Simulation summary

Formula; Space group; Method; Remark; Calculated VBM–CBM gap [eV]
In28Ga3AlO48; #2; G0W0 with spin-orbit coupling; -; 3.03
Ag2BeGeSe4; #82; HSE06; -; 1.69
ordered Ga0.5Al0.5N; #33; G0W0 with spin-orbit coupling; -; 4.89
Lu2ZrO5; P-1; HSEsol; -; 5.07
LiErTe2; P-421m; HSE06; 4f levels left out; 1.60
Sr6YRh(BO3)6; #148; DD-r2SCANH with spin-orbit coupling; -; 6.05
LiGeTaO5; #14; HSE06; -; 5.56
ZnAl10O16; #160; HSE06; -; 6.42